{"formula": "fourth transition state in the aqueous cleavage of the Ta-O bond of TaO(OH)2-OTaO(OH)2 (a cluster model of Ta2O5) by HO2⁻ (keeping its O-O bond)", "case": "3 further explicit waters, etchant at 1 mol/L, a path on which the metal first binds the new group; at this point: 2 H transfers", "xc": "B3LYP-D4/C-PCM", "length of the Ta–O bond to the leaving group [Å]": 2.107, "abs(ν_imag) [cm^-1]": 675}